Computed values

crystal; theory; remark; result
amorphous Si92Ti8 oxide; r²SCAN+rVV10; a learned potential made the glass; "ρ 2.273 g/cc; Young's modulus 65.691 GPa; average cation coordination number 4.025; average nearest-neighbor bond length 1.637 Å; formation energy per atom (E_form) -2.992 eV/atom"
a-Ge43As9Te25Se23; r²SCAN+rVV10; a learned potential made the glass; ρ 5.08 g/cc
amorphous La54Ti46 oxide; r²SCAN+rVV10; a learned potential made the glass; "ρ 5.339 g/cc; Young's modulus 90.972 GPa; average cation coordination number 6.419; average nearest-neighbor bond length 2.277 Å; formation energy per atom (E_form) -3.608 eV/atom"
a-Sb6Se80Te14; r²SCAN+rVV10; a learned potential made the glass; "ρ 4.624 g/cc; Young's modulus 13.813 GPa; average coordination number 2.136; average nearest-neighbor bond length 2.484 Å; formation energy per atom (E_form) 0.067 eV/atom"